Simulation summary

Task: estimate the DFT (LDA) result for Zn4N2BrI (No. 166).
Answer: average volume per atom 14.8 Å^3/atom

Task: estimate the DFT (r2SCAN) result for SnSi3CGe3 (Pm).
Answer: average volume per atom 20.1 Å^3/atom

Q: What does DFT (r2SCAN) give for AlZn2AgCa (No. 44)?
A: The average volume per atom is 19.6 Å^3/atom.

Q: What does DFT (r2SCAN) give for Ga2Al4SbAs5 (No. 146)?
A: The average volume per atom is 23.9 Å^3/atom.

Task: estimate the GFN1-xTB (tight binding) result for Ru7Ta (No. 187).
Answer: average volume per atom 14.4 Å^3/atom

Task: estimate the DFT (LDA) result for Sn2Si7C (R3m) (+1.5% biaxial strain in the (0001) plane).
Answer: average volume per atom 20.3 Å^3/atom

Task: estimate the r2SCAN+D3(BJ)-ATM result for TaCa2N3 (No. 15).
Answer: average volume per atom 15.2 Å^3/atom

Task: estimate the rev-vdW-DF2 result for PtSe2Br6 (No. 2).
Answer: average volume per atom 31.2 Å^3/atom

Q: What does DFT (r2SCAN) give for CsN2 (I4/mmm)?
A: The average volume per atom is 25.8 Å^3/atom.

Q: What does DFT (r2SCAN) give for Zr4SiSn (No. 97)?
A: The average volume per atom is 21.2 Å^3/atom.

Task: estimate the HSE06+D3 result for YHTeSe (Pm).
Answer: average volume per atom 27.6 Å^3/atom

Q: What does DFT (r2SCAN) give for TiYO (No. 129)?
A: The average volume per atom is 15.4 Å^3/atom.

Task: estimate the MS-B86bl result for AlPd (No. 166).
Answer: average volume per atom 14.3 Å^3/atom

Q: What does DFT-PBEsol give for InTaHf2 (No. 123)?
A: The average volume per atom is 20.3 Å^3/atom.

Task: estimate the hybrid DFT (HSE06) result for Si3C (No. 12) ((001) biaxial strain, ε = +0.75%).
Answer: average volume per atom 15.0 Å^3/atom

Task: estimate the DFT (r2SCAN) result for GaHg2AgTe4 (No. 121).
Answer: average volume per atom 33.0 Å^3/atom